Simulation summary

monoclinic Sr6Te5Se [C2/m] was studied in DFT (r2SCAN), where its mean high-frequency relative permittivity equals 5.232 and its orientationally averaged refractive index in the long-wavelength limit equals 2.287.

tetragonal In3Ga2Al2P7 [I-4m2] was studied in DFT (PBEsol) (remark: doubtful), where its mean high-frequency relative permittivity equals 10.18, its average κ_L at room temperature equals 24.35 W/m-K, its κ_ph(300 K) perpendicular to the c axis equals 29.23 W/m-K, its lattice thermal conductivity (κ_xx + κ_yy + κ_zz)/3 at room temperature with one isotope per element equals 24.60 W/m-K and its orientationally averaged refractive index in the long-wavelength limit equals 3.191.

Within DFT (PBEsol), antifluorite Li2Te [Fm-3m] is found to have a mean high-frequency relative permittivity of 5.070, an orientationally averaged refractive index in the long-wavelength limit of 2.252 and a birefringence Δn (n_e − n_o) of 0.000.

Within DFT (PBEsol), orthorhombic Cd2AlAsN4 [Pmn2_1] (remark: doubtful) is found to have a mean high-frequency relative permittivity of 6.513 and an orientationally averaged refractive index in the long-wavelength limit of 2.552.

Within DFT (PBEsol), hexagonal KAgF2 [P6_3/mmc] ((11-20) biaxial strain, ε = -3%) is found to have a mean high-frequency relative permittivity of 2.821 and an orientationally averaged refractive index in the long-wavelength limit of 1.680.

orthorhombic perovskite KNbO3 was studied in r2SCAN+D3(BJ), where its mean high-frequency relative permittivity equals 4.979 and its orientationally averaged refractive index in the long-wavelength limit equals 2.231. In the lab, it shows an electronic permittivity of 4.69 and a refractive index of 2.23.

Within DFT (PBEsol), CsRbAu2F8 [Imm2] is found to have a mean high-frequency relative permittivity of 2.557 and an orientationally averaged refractive index in the long-wavelength limit of 1.599.

Ga3AlP2As2 [P3m1] (+2.4% uniaxial strain along [1-100]) was studied in DFT (PBEsol) (remark: doubtful), where its mean high-frequency relative permittivity equals 11.12 and its orientationally averaged refractive index in the long-wavelength limit equals 3.335.

monoclinic Ca4ZnCdAs4 [Cm] was studied in DFT (PBEsol) (remark: doubtful), where its mean high-frequency relative permittivity equals 11.03 and its orientationally averaged refractive index in the long-wavelength limit equals 3.321.

MgCdZn2Te4 [I-42m] was studied in DFT (PBEsol) (remark: doubtful), where its mean high-frequency relative permittivity equals 8.000 and its orientationally averaged refractive index in the long-wavelength limit equals 2.828.

Ba2AlIn3O8 [P3] was studied in DFT (PBEsol), where its mean high-frequency relative permittivity equals 3.839, its orientationally averaged refractive index in the long-wavelength limit equals 1.959 and its birefringence Δn (n_e − n_o) equals -0.107.

Within DFT (PBEsol), triclinic Ag4Zn2Si2Se5S3 [P1] (remark: doubtful) is found to have a mean high-frequency relative permittivity of 7.722 and an orientationally averaged refractive index in the long-wavelength limit of 2.779.

Within SG4, hexagonal La2Cl3I3 [P-6] is found to have a mean high-frequency relative permittivity of 5.061, an orientationally averaged refractive index in the long-wavelength limit of 2.250 and a birefringence Δn (n_e − n_o) of 0.055.

orthorhombic CsRb3Sr2Ca2As4 [Fmm2] was studied in r2SCAN+D3(BJ), where its mean high-frequency relative permittivity equals 5.321 and its orientationally averaged refractive index in the long-wavelength limit equals 2.307.

monoclinic La4S2TeSeH4 [C2/m] was studied in DFT (r2SCAN), where its mean high-frequency relative permittivity equals 7.321 and its orientationally averaged refractive index in the long-wavelength limit equals 2.706.

Within DFT (r2SCAN), Rb3InP2 [Ibam] (remark: doubtful) is found to have a mean high-frequency relative permittivity of 5.928 and an orientationally averaged refractive index in the long-wavelength limit of 2.435.

Within DFT (PBEsol), Rb4Au4Se2TeS [Imm2] is found to have a mean high-frequency relative permittivity of 4.959 and an orientationally averaged refractive index in the long-wavelength limit of 2.227.

hexagonal KCaScF6 [P-6] was studied in AK13, where its mean high-frequency relative permittivity equals 2.385, its orientationally averaged refractive index in the long-wavelength limit equals 1.544 and its birefringence Δn (n_e − n_o) equals 0.048.

K2SrTa2O7 [I4/mmm] was studied in AK13, where its mean high-frequency relative permittivity equals 3.678, its orientationally averaged refractive index in the long-wavelength limit equals 1.918 and its birefringence Δn (n_e − n_o) equals -0.128.

Ag2ZnSiS2Se2 [Fmm2] was studied in EV93 (remark: doubtful), where its mean high-frequency relative permittivity equals 6.379 and its orientationally averaged refractive index in the long-wavelength limit equals 2.526.

monoclinic BaCa4O5 [C2/m] was studied in r2SCAN+D3(BJ), where its mean high-frequency relative permittivity equals 3.650 and its orientationally averaged refractive index in the long-wavelength limit equals 1.911.

Within DFT (r2SCAN), cubic MgHfIrTl [F-43m] (remark: doubtful) is found to have a mean high-frequency relative permittivity of 20.04 and an orientationally averaged refractive index in the long-wavelength limit of 4.476.

Within DFT (PBEsol), Zn2SbBr [I-42d] (remark: doubtful) is found to have a mean high-frequency relative permittivity of 8.737 and an orientationally averaged refractive index in the long-wavelength limit of 2.956.

Within DFT (PBEsol), monoclinic ZnH4O2BrCl [Cm] is found to have a mean high-frequency relative permittivity of 3.155 and an orientationally averaged refractive index in the long-wavelength limit of 1.776.